DFT results

At the r2SCAN+rVV10 level, Fe(IO3)3 (P63) shows a ΔHf of -0.6 eV atom⁻¹.

At the DFT (PBE) level, K4ZnBi2 (R-3m) shows a ΔHf of -0.4 eV atom⁻¹.

According to DFT (PBE), RhSi5C4 (P-4m2) has a ΔHf of -0.1 eV atom⁻¹.

When K2S2O7 (C2/c) is measured, the formation enthalpy is -1986.6 kJ/mol (298 K). At the r2SCAN meta-GGA level, K2S2O7 (potassium pyrosulphate) (Imm2) shows a ΔHf of -1.7 eV atom⁻¹.

According to r2SCAN meta-GGA, NbScGe (Pnma) has a ΔHf of -0.6 eV atom⁻¹.

At the r2SCAN meta-GGA level, Cr2MnSi6 (Fmmm) shows a ΔHf of -0.2 eV atom⁻¹.

At the r2SCAN meta-GGA level, CdRbAs (P-6m2) shows a ΔHf of -0.5 eV atom⁻¹.

At the DFT (PBE) level, VTiMgB6 (P-6m2) shows a ΔHf of -0.6 eV atom⁻¹.

According to r2SCAN+U, TaMnO4 (P-1) has a ΔHf of -2.7 eV atom⁻¹.

According to r2SCAN+D4, HgIBr (P21) has a ΔHf of -0.4 eV atom⁻¹.

At the r2SCAN+U level, Fe4Ni3Li4O11 (I4mm) shows a ΔHf of -1.7 eV atom⁻¹.

According to r2SCAN+rVV10, Pb2MnNbO6 (I212121) has a ΔHf of -2.1 eV atom⁻¹.

Experiment gives USrBa2O6 (perovskite type) a formation enthalpy of -3257.3 kJ/mol (298.15 K, solution calorimetry). According to r2SCAN meta-GGA, USrBa2O6 (R-3) has a ΔHf of -3.3 eV atom⁻¹.

According to r2SCAN meta-GGA, Ni3YAs2 (C2/m) has a ΔHf of -0.8 eV atom⁻¹.

At the r2SCAN meta-GGA level, PtNiHf2 (Pmma) shows a ΔHf of -0.8 eV atom⁻¹.

According to DFT (PBE), RuTb2Ge2 (C2/m) has a ΔHf of -0.8 eV atom⁻¹.

At the HSE06 hybrid DFT level, CaCdO2 (Pmmm) shows a ΔHf of -2.0 eV atom⁻¹.

According to r2SCAN meta-GGA, InBa2O3Cl (P4/nmm) has a ΔHf of -2.6 eV atom⁻¹.

At the r2SCAN+rVV10 level, TlAcTe2 (Fm-3m) shows a ΔHf of -1.3 eV atom⁻¹.

According to r2SCAN meta-GGA, AlSI (P2/c) has a ΔHf of -1.0 eV atom⁻¹.

At the HSE06+D3 level, NaSbTeSe (R3m) shows a ΔHf of -0.6 eV atom⁻¹.

According to r2SCAN+rVV10, Tl4RbCl5 (R-3m) has a ΔHf of -1.4 eV atom⁻¹.

At the r2SCAN meta-GGA level, V2Ti4Mg3N9 (I41/a) shows a ΔHf of -1.5 eV atom⁻¹.

According to r2SCAN meta-GGA, Ca3Ni5Ga (I212121) has a ΔHf of -0.2 eV atom⁻¹.